DD-RSH-CAM predicts that monoclinic B5H21Mg3 in #9 has a computed energy by which the lowest direct gap exceeds the band gap with the DD-RSH-CAM functional of 0.13 eV.
DFT-r2SCAN gives orthorhombic RhSbTe in #31 a V/N of 23 Å3/atom.
PBE0 predicts that trigonal CdF6LuNa in #143 has a heat of formation of -3.3 eV per atom.
r2SCAN+rVV10 predicts that orthorhombic Cu2GeSSe2 in #44 has a net spin moment of 0.0 μB per atom.
DFT-r2SCAN predicts that hexagonal FeSn2Zr6 in #189 (nonmagnetic calculation) has a computed band gap of 0.0 eV.
r2SCAN+rVV10 predicts that Ba2OIBr in Ima2 has a crystallographic density Dx of 4.96 g cm⁻³, an energy relative to competing phases of 10 meV/atom and a cohesion energy of 4.66 eV per atom.
r2SCAN+rVV10 gives Tl2PtS2 in Pbam a net spin moment of 0.0 μB per atom.
r2SCAN+rVV10 gives triclinic I2Pt in #2 a crystallographic density Dx of 7.56 g cm⁻³ and a cohesion energy of 3.13 eV per atom. Experiment gives I2Pt (P21/c) a density of 7.65 g/cm³. Experiment gives I2Pt (phase not stated) a cohesive energy of 2.87 eV per atom (heats of formation).
DFT-r2SCAN predicts that rhombohedral MgO3Th in #161 has a crystallographic density Dx of 8.05 g cm⁻³, an energy relative to competing phases of 182 meV/atom and a cohesion energy of 6.75 eV per atom.
DFT-PBE predicts that orthorhombic LiN3Si2 in #36 has a crystallographic density Dx of 2.94 g cm⁻³ and a cohesion energy of 5.55 eV per atom.
DFT-r2SCAN gives GdHg2Cd in Fm-3m a V/N of 23 Å3/atom.
DFT-HSE06 gives monoclinic Cu5LuS4 in #10 a V/N of 17 Å3/atom.